## Sr2Ag3Zn4In in P-4m2
r2SCAN results
formation energy: -0.2 eV atom⁻¹

## K2Np3O8(TeO3)2 in P-1
HSE06 results
calculated minimum vertical gap between the valence and conduction bands: 3.36 eV

## KPu(AsO4)2 in C2/m
r2SCAN results
net spin moment: 0.2 μB/atom

## PdScF6 in P-1
r2SCAN results
electron density-of-states effective mass: 9.7 mₑ
CB effective density of states at room temperature: 7.6e+20 per cm³
E(next same-spin CB) − E(lowest CB): 0.54 eV
mh*: 17 mₑ
mdh*: 12 mₑ
hole effective density of states (Nv) at room temperature: 1.1e+21 per cm³

## Zr3Pt12Al in P4/mmm
r2SCAN results
absorptive part ε2 of the interband dielectric function averaged from 800 to 2500 nm: 22

## ScHfPt4Ge2 in Amm2
r2SCAN results
absorptive part ε2 of the interband dielectric function averaged from 800 to 2500 nm: 17

## BaInIrO6 in P312
r2SCAN results
V/N: 16 Å³/atom

## Ni6CuAl in P4/mmm
r2SCAN results
color coordinate L*: 84
redness (a*): 0.00
CIE b*: 2
C* (CIELAB color): 2

## CaAg3Ga2 in P6/mmm
r2SCAN results
V/N: 20 Å³/atom

## MnV2O5 in Cmcm
r2SCAN+U results
electron effective mass along c: 2.2 mₑ
electron mass parallel to the b-axis: 4.5 mₑ
electron effective mass along [100]: 22 mₑ

## Cu2FeSiS4 in Pmn21
r2SCAN results
net spin moment: 0.0 μB/atom

## Ba2LaPdO6 in Fm-3m
r2SCAN results
absorption cross section per particle volume (C_abs/V) for a small sphere immersed in water, 400 to 700 nm: 1.4 μm²/μm³
absorption cross section per particle volume (C_abs/V) for a small sphere immersed in water, 700 to 1350 nm: 3.2 μm²/μm³

## nitromagnesite (Mg(NO3)2·6H2O)
r2SCAN+rVV10 results
hull distance: 0.0 meV per atom
cohesive energy of the solid: 3.79 eV atom⁻¹
theoretical density: 1.77 g/cm³
expt.: density 1636 kg/m³ (298 K)

## TlYFeCl6 in C2
r2SCAN+U+rVV10 results
hull distance: 41 meV per atom
theoretical density: 3.56 g/cm³
E_form (SOC): -1.791 eV atom⁻¹

## Co3(PO4)2·H2O in P21/c
r2SCAN+U results
largest on-site spin moment (sphere-integrated): 2.62 μ_B
average spin splitting in the highest 1 eV of occupied states: 0.010 eV
mean spin splitting ⟨ΔEs⟩ of the empty bands (lowest 1 eV): 0.003 eV

## Cs2OsCl5F in I4mm
r2SCAN+rVV10 results
F 2p orbital occupancy per atom: 5.5
occupied F 2p band centre relative to the VBM: -5.27 eV

## C19H12F5NO2S in P-1
r2SCAN+rVV10 results
average net Bader charge per C atom: 0.17 e
average net Bader charge per H atom: 0.10 e
average net Bader charge per O atom: -1.39 e
average net Bader charge per N atom: -1.47 e
average net Bader charge per S atom: 3.18 e
average net Bader charge per F atom: -0.67 e

## Cs2AgSbBr6 double perovskite in Fm-3m
r2SCAN+rVV10 results
V/N: 34 Å³/atom

## ZrNiSi in Pnma
r2SCAN results
absolute value of eQV_zz/h at the nickel nucleus: 8.01 MHz
highest-frequency Ni NQR line: 4.57 MHz
principal component of the electric field gradient at the silicon site: 2.55 ×10²¹ V/m²
ηQ(Si): 0.05

## Hf3TiO8 in P-1
HSE06 results
calculated band gap Eg: 4.6 eV

## BaPd6As4 in P-6m2
r2SCAN results
As 4p orbital occupancy per atom: 3.6
occupied As 4p band center relative to the Fermi level: -4.05 eV

## Sc3RhC4 in C2/m
r2SCAN results
principal component of the electric field gradient at the rhodium site: 1.84 ×10²¹ V/m²
ηQ(Rh): 0.13

## NpSe4Br6 in P-1, Np-237 Moessbauer spectrometry
r2SCAN+rVV10 results
isomeric shift of Np referred to NpAl2: -3 mm/s

## Li4MnSbO6 in C2
r2SCAN+U results
largest on-site spin moment (sphere-integrated): 3.34 μ_B